Calculated properties

r²SCAN run on La2Ni2Ga [Immm, No. 71] finished: absolute value of eQV_zz/h at the nickel nucleus = 25.3 MHz, highest pure quadrupole resonance frequency of nickel = 12.7 MHz, electric field gradient Vzz at Ga = 3.09 ×10²¹ V/m², Ga quadrupolar asymmetry parameter ηQ = 0.87, absolute value of eQV_zz/h at the gallium nucleus = 12.8 MHz, highest pure quadrupole resonance frequency of gallium = 7.16 MHz
r²SCAN run on Zr2ZnAl3 [R-3m] finished: absolute value of eQV_zz/h at the zinc nucleus = 5.88 MHz, highest pure quadrupole resonance frequency of zinc = 1.77 MHz, electric field gradient Vzz at Al = 1.05 ×10²¹ V/m², Al quadrupolar asymmetry parameter ηQ = 0.22, absolute value of eQV_zz/h at the aluminum nucleus = 3.71 MHz, highest pure quadrupole resonance frequency of aluminum = 1.10 MHz
r²SCAN run on TmRuB2 [Pnma, No. 62] finished: absolute value of eQV_zz/h at the boron nucleus = 0.344 MHz, highest pure quadrupole resonance frequency of boron = 0.186 MHz
r²SCAN run on CsSb(SO4)2 [P212121, No. 19] finished: absolute value of eQV_zz/h at the antimony nucleus = 320 MHz, highest pure quadrupole resonance frequency of antimony = 95.7 MHz
r²SCAN run on NaLi2CuS2 [Ibam, No. 72] finished: absolute value of eQV_zz/h at the lithium nucleus = 0.108 MHz, highest pure quadrupole resonance frequency of lithium = 0.054 MHz, electric field gradient Vzz at Cu = -9.89 ×10²¹ V/m², Cu quadrupolar asymmetry parameter ηQ = 0.18, absolute value of eQV_zz/h at the copper nucleus = 52.6 MHz, highest pure quadrupole resonance frequency of copper = 26.4 MHz
r2SCAN+rVV10 run on Hf2TiSe6 [C2/m, No. 12] finished: absolute value of eQV_zz/h at the titanium nucleus = 10.2 MHz, highest pure quadrupole resonance frequency of titanium = 2.18 MHz
r²SCAN run on CaGaAl [Pnma, No. 62] finished: absolute value of eQV_zz/h at the gallium nucleus = 6.88 MHz, highest pure quadrupole resonance frequency of gallium = 3.46 MHz, electric field gradient Vzz at Al = 1.02 ×10²¹ V/m², Al quadrupolar asymmetry parameter ηQ = 0.38, absolute value of eQV_zz/h at the aluminum nucleus = 3.61 MHz, highest pure quadrupole resonance frequency of aluminum = 1.05 MHz
r²SCAN run on tetragonal CrB [I41/amd] finished: absolute value of eQV_zz/h at the boron nucleus = 0.072 MHz, highest pure quadrupole resonance frequency of boron = 0.037 MHz
r²SCAN run on Cu2NiSn3S8 [R-3m, No. 166] finished: absolute value of eQV_zz/h at the nickel nucleus = 0.791 MHz, highest pure quadrupole resonance frequency of nickel = 0.397 MHz, electric field gradient Vzz at Sn = 4.63 ×10²¹ V/m², Sn quadrupolar asymmetry parameter ηQ = 0.47
r²SCAN run on titanium(III) nitride [P63/mmc, No. 194] finished: absolute value of eQV_zz/h at the nitrogen nucleus = 0.303 MHz, highest pure quadrupole resonance frequency of nitrogen = 0.227 MHz
r²SCAN run on Ta2NiRh [I4/mmm] finished: absolute value of eQV_zz/h at the nickel nucleus = 5.81 MHz, highest pure quadrupole resonance frequency of nickel = 2.91 MHz, electric field gradient Vzz at Rh = -2.94 ×10²¹ V/m², Rh quadrupolar asymmetry parameter ηQ = 0.00
r²SCAN run on Na2Ca3Ta2O9 [R32, No. 155] finished: absolute value of eQV_zz/h at the tantalum nucleus = 1860 MHz, highest pure quadrupole resonance frequency of tantalum = 399 MHz
r²SCAN run on ZrTi2InB [P4/mmm, No. 123] finished: absolute value of eQV_zz/h at the titanium nucleus = 75.9 MHz, highest pure quadrupole resonance frequency of titanium = 16.3 MHz, electric field gradient Vzz at In = 3.70 ×10²¹ V/m², In quadrupolar asymmetry parameter ηQ = 0.11, absolute value of eQV_zz/h at the indium nucleus = 69.0 MHz, highest pure quadrupole resonance frequency of indium = 11.5 MHz
r²SCAN run on Hf3Nb3Sn2 [R32] finished: absolute value of eQV_zz/h at the niobium nucleus = 56.0 MHz, highest pure quadrupole resonance frequency of niobium = 9.33 MHz, electric field gradient Vzz at Sn = 0.27 ×10²¹ V/m², Sn quadrupolar asymmetry parameter ηQ = 0.00
r2SCAN+rVV10 run on NaTa2Te4 [C2/m, No. 12] finished: absolute value of eQV_zz/h at the tantalum nucleus = 871 MHz, highest pure quadrupole resonance frequency of tantalum = 179 MHz
r²SCAN run on Na3AuS2 [R-3c, No. 167] finished: absolute value of eQV_zz/h at the sulfur nucleus = 16.9 MHz, highest pure quadrupole resonance frequency of sulfur = 8.45 MHz
r²SCAN run on CuZnF5 [C2/c] finished: absolute value of eQV_zz/h at the zinc nucleus = 16.4 MHz, highest pure quadrupole resonance frequency of zinc = 4.77 MHz
r²SCAN run on Pd2InSb [P-6m2, No. 187] finished: absolute value of eQV_zz/h at the indium nucleus = 163 MHz, highest pure quadrupole resonance frequency of indium = 27.1 MHz, electric field gradient Vzz at Sb = 4.00 ×10²¹ V/m², Sb quadrupolar asymmetry parameter ηQ = 0.00, absolute value of eQV_zz/h at the antimony nucleus = 52.5 MHz, highest pure quadrupole resonance frequency of antimony = 15.8 MHz
r2SCAN+rVV10 run on Cs2Rb3KCl6 [C2/m, No. 12] finished: absolute value of eQV_zz/h at the potassium nucleus = 0.639 MHz, highest pure quadrupole resonance frequency of potassium = 0.331 MHz
r²SCAN run on Rb4KF5 [I4/m, No. 87] finished: absolute value of eQV_zz/h at the potassium nucleus = 1.43 MHz, highest pure quadrupole resonance frequency of potassium = 0.717 MHz
r2SCAN+U run on KMnCl3 [Pnma] finished: absolute value of eQV_zz/h at the manganese nucleus = 21.0 MHz, highest pure quadrupole resonance frequency of manganese = 5.75 MHz
r2SCAN+rVV10 run on C40H28MnN2O6 [P-1, No. 2] finished: absolute value of eQV_zz/h at the manganese nucleus = 45.9 MHz, highest pure quadrupole resonance frequency of manganese = 13.6 MHz
r²SCAN run on PdPtCuIn [Pmmm, No. 47] finished: absolute value of eQV_zz/h at the copper nucleus = 16.1 MHz, highest pure quadrupole resonance frequency of copper = 8.26 MHz, electric field gradient Vzz at In = 3.91 ×10²¹ V/m², In quadrupolar asymmetry parameter ηQ = 0.64, absolute value of eQV_zz/h at the indium nucleus = 72.9 MHz, highest pure quadrupole resonance frequency of indium = 11.7 MHz
r²SCAN run on BaIn2GaSn [Imm2, No. 44] finished: absolute value of eQV_zz/h at the gallium nucleus = 21.8 MHz, highest pure quadrupole resonance frequency of gallium = 12.0 MHz, electric field gradient Vzz at Sn = 3.39 ×10²¹ V/m², Sn quadrupolar asymmetry parameter ηQ = 0.73